First-principles data

When SrTiPb2O6 (P4mm) is calculated with MACE-MPA-0 (machine-learned potential) (remark: doubtful: it relaxed to a cell whose proportions differ from the given one's by over 8%), the E_f is -2.16 eV/atom.
When SnBePSb (Cc, no. 9) is calculated with LDA (remark: doubtful: it includes the strain energy of another functional's geometry), the E_f is -0.07 eV/atom.